We ran r²SCAN+rVV10 on a single Mo adatom on Ta(110) with Ge in a quarter of its top layer (remark: probably depends on the cell's size; the clean slab's structure differs between functionals; the added element's arrangement is assumed) and found that its shortest distance to an Ta atom at the transition state of the lowest-barrier hop is 2.37 Å, its transition-state height above the clean surface's topmost atom, for the lowest-barrier hop is 1.80 Å, its Bader charge at the saddle point of the lowest-barrier hop is -0.31 e and its abs(m_s) of the adatom from Hirshfeld partitioning, saddle point of the lowest-barrier hop is 1.35 μ_B.